the reaction Ir(CH2CHCH2)(CO)3* + H* → Ir(CO)3* + CH3CHCH2* on Ir(211) precovered with 5.5 H per nm² (1.82 nm² surface supercell) was studied in harmonic transition-state theory on RPBE//rev-vdW-DF2 (remark: an adsorbed state may be short-lived; it may split as it lands; only an estimate, as no saddle converged; may be too fast, as any rise to the separated fragments isn't counted), where its log10 k_fwd (s⁻¹ per site, unit coverages) at 200 °C equals 5.1, its log10 k_fwd (s⁻¹ per site, unit coverages) at 300 °C equals 6.4 and its log10 k_fwd (s⁻¹ per site, unit coverages) at 400 °C equals 7.3.